DFT results

Formula	Symmetry	Functional	Calculated band gap [eV]
Na₂PtC₂	P3̄m1	DFT-PBE	0.3